Calculated properties

compound	case	method	maximum bond angle θ(C-Ti-H) [deg]
gaseous TiH(iPr)3⁻	doublet, anion of: hydridotriisopropyltitanium	ωB97X-D3(BJ)	111